Simulation summary

r2SCAN+rVV10 gives LiCa2CuBi4 (P-4m2) a flat-surface absorptance averaged over the solar spectrum of 35 %, a −Re(ε)/Im(ε) at a wavelength of 633 nm of 1.35, a R at 633 nm of 65 %, a daylight transmittance at a film thickness of 10 nm of 65 % and a difference in reflectivity between polarization directions at a wavelength of 633 nm of 49 points.

r²SCAN gives ThIrP (P-6m2, No. 187) a flat-surface absorptance averaged over the solar spectrum of 51 %, a −Re(ε)/Im(ε) at a wavelength of 633 nm of 0.00, a R at 633 nm of 50 %, a daylight transmittance at a film thickness of 10 nm of 39 % and a difference in reflectivity between polarization directions at a wavelength of 633 nm of 3 points.

r²SCAN predicts that BaNi2Si2 (Cmcm, No. 63) has a flat-surface absorptance averaged over the solar spectrum of 51 % and a daylight transmittance at a film thickness of 200 nm of 0.0 %.

r²SCAN gives Li2Ni3Si4 (P-3m1, No. 164) a flat-surface absorptance averaged over the solar spectrum of 35 %, a −Re(ε)/Im(ε) at a wavelength of 633 nm of 1.00, a R at 633 nm of 68 %, a daylight transmittance at a film thickness of 10 nm of 40 %, a difference in reflectivity between polarization directions at a wavelength of 633 nm of 3 points and a median-to-maximum ratio of the plasma frequencies along the three principal axes of 1.

r²SCAN predicts that HfOs2 (P6_3/mmc, No. 194) has a flat-surface absorptance averaged over the solar spectrum of 35 %, a −Re(ε)/Im(ε) at a wavelength of 450 nm of 0.25, a R at 450 nm of 60 % and a difference in reflectivity between polarization directions at a wavelength of 450 nm of 3 points.

r²SCAN gives Mg3Ag12Cd3Al2 (R32, No. 155) a flat-surface absorptance averaged over the solar spectrum of 22 %, a −Re(ε)/Im(ε) at a wavelength of 633 nm of 1.14, a R at 633 nm of 78 %, a daylight transmittance at a film thickness of 10 nm of 20 %, a difference in reflectivity between polarization directions at a wavelength of 633 nm of 1 points and a median-to-maximum ratio of the plasma frequencies along the three principal axes of 0.92.

r2SCAN+rVV10 predicts that ZnAl2Te (P4/mmm, No. 123) has a flat-surface absorptance averaged over the solar spectrum of 21 %, a −Re(ε)/Im(ε) at a wavelength of 633 nm of 1.14, a R at 633 nm of 78 %, a daylight transmittance at a film thickness of 10 nm of 21 % and a difference in reflectivity between polarization directions at a wavelength of 633 nm of 22 points.

r2SCAN+rVV10 predicts that Ba2Sb (I4/mmm, No. 139) has a flat-surface absorptance averaged over the solar spectrum of 68 %, a −Re(ε)/Im(ε) at a wavelength of 1550 nm of 0.00, a R at 1550 nm of 38 %, a daylight transmittance at a film thickness of 10 nm of 40 %, a difference in reflectivity between polarization directions at a wavelength of 1550 nm of 4 points and a median-to-maximum ratio of the plasma frequencies along the three principal axes of 1.